Computed values

Q: What does SevenNet-0 (machine-learned potential) give for the (010) surface of BaZnF4 (Cmc21) (14.6 Å film)?
A: The surface energy is 0.29 J/m2.

Task: estimate the GGA-PBEsol result for Ta2VC3 (Immm).
Answer: bulk modulus 330 GPa

Task: estimate the PET-OMat-S (machine-learned potential) result for Fe4Co6AlGa (I4/mmm).
Answer: formation energy -0.19 eV/atom

Task: estimate the GGA-PBE result for Ga6BiPO14 (R3m).
Answer: formation energy -1.61 eV/atom